Computed values

crystal, space group, system, theory, remark, result
WS2, -, "sheet, +3% biaxial strain in its plane", r2SCAN, -, "energy relative to the unstrained cell 28.98 meV/atom; mean in-plane stress, positive in tension 5.147 N/m"
PtHfSi2, No. 26, "-3.6% biaxial strain in the (010) plane, other dimensions held", r2SCAN, doubtful, energy relative to the unstrained cell 43.86 meV/atom
ZrHf3Ba4S12, No. 2, -1% uniaxial strain along [001], PET-OMat-S+D3(BJ) (machine-learned potential), -, "energy relative to the unstrained cell 0.820 meV/atom; uniaxial stress, positive in tension -1.110 GPa"
InGaSe2, -, "sheet, -1.5% biaxial strain in its plane", MACE-MPA-0 (machine-learned potential), -, "energy relative to the unstrained cell 3.877 meV/atom; mean in-plane stress, positive in tension -1.265 N/m"